According to r2SCAN+rVV10, Na2Hf2SnTe6 [C2/m] has an electric field gradient V_zz at Na of -0.059 ×10²¹ V/m², an electric field gradient asymmetry η at the sodium nucleus of 0.49, a magnitude of C_Q(Na) of 0.149 MHz, a highest Na NQR frequency of 0.078 MHz, an electric field gradient V_zz at Hf of -2.33 ×10²¹ V/m² and an electric field gradient asymmetry η at the hafnium nucleus of 0.50.
At the r2SCAN meta-GGA level, Mg2RhPt9 [P4/mmm] shows a volume of 15.1 A^3/atom.
At the r2SCAN meta-GGA level, VFeBeGa [F-43m] shows an imaginary part of the interband dielectric function at 0.5 eV of 39, an imaginary part of the interband dielectric function at 0.75 eV of 35, an imaginary part of the interband dielectric function at 1 eV of 42, an imaginary part of the interband dielectric function at 1.25 eV of 52, an imaginary part of the interband dielectric function at 1.5 eV of 39 and an imaginary part of the interband dielectric function at 2 eV of 23.
According to r2SCAN meta-GGA, Au14SnSb [Amm2] has an Au 5d orbital occupancy per atom of 9.7, a DOS-weighted average of E − E_F over occupied Au 5d states of -4.34 eV, a Sn 5s orbital occupancy per atom of 1.7, a DOS-weighted average of E − E_F over occupied Sn 5s states of -7.22 eV, a Sn 5p orbital occupancy per atom of 2.7 and a DOS-weighted average of E − E_F over occupied Sn 5p states of -3.62 eV.
At the r2SCAN meta-GGA level, ordered AgIn0.25Ga0.75 [Imm2] shows an imaginary part of the interband dielectric function at 0.5 eV of 126, an imaginary part of the interband dielectric function at 0.75 eV of 69, an imaginary part of the interband dielectric function at 1 eV of 50, an imaginary part of the interband dielectric function at 1.25 eV of 40, an imaginary part of the interband dielectric function at 1.5 eV of 31 and an imaginary part of the interband dielectric function at 2 eV of 21.
According to r2SCAN meta-GGA, Ba2EuV2O8 [R-3m] has a mean net atomic charge of Ba from Bader analysis of 1.62 e, a mean net atomic charge of Eu from Bader analysis of 1.74 e, a mean net atomic charge of V from Bader analysis of 2.22 e and a mean net atomic charge of O from Bader analysis of -1.18 e.
According to r2SCAN meta-GGA, K2ThF7 [C2/c] has an opposite-spin valence band edge below the VBM of 0.00 eV and a width of the fully spin-polarized energy window above the CBM of 5.95 eV.
At the r2SCAN meta-GGA level, ScTaNb4 [P-1] shows a rigidity modulus of 33.4 GPa, a modulus of elasticity of 92.8 GPa, a Poisson's ratio ν of 0.39, a D_calc of 8.79 g/cc, a bulk modulus of elasticity of 141 GPa and a universal elastic anisotropy index of 1.1.